optB86b-vdW predicts that a 2D sheet of Sn2S3Se (No. 8) (1-layer) has a calculated minimum direct band gap of 1.192 eV. PBEsol predicts that a (11-20)-oriented 2H-Ge surface (H-terminated 10.0 Å slab) has a valence band maximum below the vacuum level of 4.46 eV. HSE06 gives GaAlAs2 (No. 160) a calculated minimum direct band gap of 1.901 eV. PBEsol predicts that the (11-20) surface of MgSiN2 (R-3m) (7.1 Å film) has a surface formation energy of 2.58 J m-2.